compound & space group & functional & energy above hull [meV/atom] & density [g/cm³] & formation energy with spin-orbit coupling [eV/atom] \\
\hline
ordered Sr$_{0.5}$Ca$_{0.5}$At$_{2}$ & No. 10 & r2SCAN+rVV10 & 4 & 5.88 & -1.473 \\